crystal, symmetry, system, theory, result
HfZrCSe, P6_3mc, constrained to the HfZrCS lattice, PBEsol, N(E) within ~0.2 eV of E_F 0.168 states/eV per atom
ordered TiPtNiIn0.5Al0.5, P-4m2, uniaxial strain ∥ [001]: +0.5%, r2SCAN, N(E) within ~0.2 eV of E_F 0.762 states/eV per atom
Au6In, P4/mmm, -, r2SCAN, N(E) within ~0.2 eV of E_F 0.311 states/eV per atom
CoPtGe2Si2, R-3m, -, r2SCAN, N(E) within ~0.2 eV of E_F 0.215 states/eV per atom; directionally averaged bare plasma frequency 4.758 eV; intraband plasma energy for polarisation parallel to the basal plane 5.047 eV; intraband plasma energy for polarisation parallel to the c axis 4.118 eV; ρ_0λ averaged over transport directions 17.48 10⁻¹⁶ Ω m²; basal-plane resistivity scaling figure of merit (ρ_0λ) 15.68 10⁻¹⁶ Ω m²
In2Se (indium(I) selenide), R-3m, -, HSE06, N(E) within ~0.2 eV of E_F 0.270 states/eV per atom
IrCuAl3, I4mm, -, PBEsol, N(E) within ~0.2 eV of E_F 0.352 states/eV per atom; elastic constant C11 234.4 GPa; elastic constant C12 102.9 GPa; elastic constant C13 117.6 GPa; elastic constant C33 135.0 GPa; elastic constant C44 -15.02 GPa
TiAlGe, P-62m, -, LDA, N(E) within ~0.2 eV of E_F 0.879 states/eV per atom; highest spin magnetic moment among all atomic sites 0.000 μB
TaZnGa2, P4/mmm, -, r²SCAN+rVV10, N(E) within ~0.2 eV of E_F 0.446 states/eV per atom; mean Fermi speed 6.738 10⁵ m/s
GeNb3C3Sn, Amm2, -, r2SCAN, N(E) within ~0.2 eV of E_F 0.360 states/eV per atom; Voigt–Reuss–Hill shear modulus 37.91 GPa; E_VRH 103.7 GPa; ν_H 0.368; v_L (polycrystal) 5.413 km/s; polycrystalline shear wave velocity 2.470 km/s
LaAuZnGa2, I-4m2, on the lattice of LaCuZnGa2, r2SCAN, N(E) within ~0.2 eV of E_F 0.325 states/eV per atom; directionally averaged bare plasma frequency 5.707 eV; intraband plasma energy for polarisation parallel to the basal plane 5.460 eV; intraband plasma energy for polarisation parallel to the c axis 6.173 eV; ρ_0λ averaged over transport directions 13.40 10⁻¹⁶ Ω m²; basal-plane resistivity scaling figure of merit (ρ_0λ) 14.87 10⁻¹⁶ Ω m²
BaCdGa, P6_3/mmc, constrained to the BaCdSn lattice, HSE06, N(E) within ~0.2 eV of E_F 0.965 states/eV per atom
W2NbMo5, C2/m, -, HSE06, N(E) within ~0.2 eV of E_F 0.392 states/eV per atom